formula	symmetry	system	functional	remark	isotropic hyperfine constant a(²⁹Si) [MHz]	²⁹Si anisotropic hyperfine parameter b (with A∥ = a + 2b) [MHz]
diamond cubic Si	Fd-3m	Se–vacancy pair (Se_Si–V_Si), charge 0, spin 1, about C3v symmetry, nucleus: Si with 4 Si at 2.36 to 2.37 Å, 3.99 Å from the atom with the most spin, mean of 6 alike	PBEsol on HSE06 geometries	the ground state is unsure; the isotropic part lacks core polarization	-9.67	-1.77
4H-SiC	P63mc	Si on C's site next to a vacancy of C, 4H polytype, charge -1, spin 1/2, on the quasi-cubic site of C and the quasi-cubic site of C, about C1 symmetry, nucleus: Si with 4 Si at 2.17 to 2.22 Å, part of the defect, 3.35 Å from the atom with the most spin	DD-PBE0 on HSE06 geometries	the isotropic part lacks core polarization	3.79	0.48